First-principles data

Formula, System, Method, Remark, Result
SiHI2 on the Co/Si-terminated (100) surface of CoSi at an initial I coverage of 5.1 atoms nm⁻², surface cell area 1.17 nm², rev-vdW-DF2, "the layer rearranges into a higher form than its reference, and a lower one may exist; the search may have missed a lower arrangement of the layer", "shortest Si-Co distance (adsorbate Si, surface Co) 2.29 Å; minimum Si(ads)-Si(surf) bond distance 2.78 Å; longest I-Si bond length in the adsorbate 2.53 Å; Si–H bond distance in the adsorbate 1.51 Å"
SiH3SiH2 on the Si-terminated CoSi2(111) surface with a precoverage of 4.0 Cp per nm², surface cell area 1.49 nm², rev-vdW-DF2, the surface itself rearranges; the layer has a lower arrangement that the search missed, "shortest Si-Co distance (adsorbate Si, surface Co) 2.24 Å; minimum Si(ads)-Si(surf) bond distance 2.51 Å; shortest H-Si distance (adsorbate H, surface Si) 1.74 Å; longest Si-H bond length in the adsorbate 1.63 Å; d(Si–Si) in the adsorbate 2.38 Å"